Simulation summary

Q: What does SOGGA give for V6WPd (Cmmm) (remark: doubtful: it includes the strain energy of another functional's geometry)?
A: The energy relative to the ordered I4/mmm structure is -23.95 meV atom⁻¹.

Task: estimate the DFT-HSE06 result for FeIr2Al4 (P42/mmc) (remark: doubtful: it includes the strain energy of another functional's geometry).
Answer: energy relative to the ordered I4/mmm structure -9.637 meV atom⁻¹

Q: What does DFT (LDA) give for Mg4Pd3Cu (Pmmm) (remark: doubtful: it includes the strain energy of another functional's geometry)?
A: The energy relative to the ordered I4/mmm structure is 0.366 meV atom⁻¹.

Q: What does SCAN+rVV10 give for MoRu4Al3 (Cmmm) (Cmmm-type order, 42% pairs of dissimilar atoms) (remark: doubtful: it includes the strain energy of another functional's geometry)?
A: The energy relative to the ordered I4/mmm structure is 2.224 meV atom⁻¹.

Task: estimate the DFT-PBEsol result for Sr6ZnAl (Pmmm) (remark: doubtful).
Answer: energy relative to the ordered I4/mmm structure -1.418 meV atom⁻¹

Q: What does BEEF-vdW give for Mn3Co4Ge (Cmcm) (remark: doubtful: it includes the strain energy of another functional's geometry)?
A: The energy relative to the ordered I4/mmm structure is 2.683 meV atom⁻¹.

Task: estimate the rMS-RPBEl result for Pd4Cu3Ga (Cmmm) (Cmmm-type order, 33% pairs of dissimilar atoms) (remark: doubtful: it includes the strain energy of another functional's geometry).
Answer: energy relative to the ordered I4/mmm structure 12.29 meV atom⁻¹

Task: estimate the DFT-PBEsol result for Ba4SbTe2I (F222) (remark: doubtful: it relaxed to a cell whose proportions differ from the given one's by over 8%).
Answer: energy relative to the ordered I4/mmm structure 16.53 meV atom⁻¹

Task: estimate the SevenNet-0 (machine-learned potential) result for Ir3CuZn4 (Cmmm).
Answer: energy relative to the ordered I4/mmm structure 2.110 meV atom⁻¹

Task: estimate the WC result for Au2Cu (Cmmm) (remark: doubtful: it includes the strain energy of another functional's geometry).
Answer: energy relative to the ordered I4/mmm structure 20.49 meV atom⁻¹

Q: What does PET-OMat-S (machine-learned potential) give for PdAu2 (Cmcm)?
A: The energy relative to the ordered I4/mmm structure is -11.39 meV atom⁻¹.

Q: What does MACE-MPA-0 (machine-learned potential) give for Ta6WMo (Pmmm)?
A: The energy relative to the ordered I4/mmm structure is -1.377 meV atom⁻¹.

Task: estimate the DFT-PBEsol result for NiAu2 (Cmcm) (remark: doubtful: two programs disagree under PBEsol).
Answer: energy relative to the ordered I4/mmm structure 27.47 meV atom⁻¹

Q: What does DFT (LDA) give for CdSn2S3 (Cmcm) (remark: doubtful: it includes the strain energy of another functional's geometry)?
A: The energy relative to the ordered I4/mmm structure is -4.740 meV atom⁻¹.

Task: estimate the MACE-MPA-0 (machine-learned potential) result for Au6InGe (Cmmm).
Answer: energy relative to the ordered I4/mmm structure 0.678 meV atom⁻¹

Q: What does DFT-HSE06 give for Ti6CuRhPt4 (Pmmm) (remark: doubtful: it includes the strain energy of another functional's geometry)?
A: The energy relative to the ordered I4/mmm structure is -9.506 meV atom⁻¹.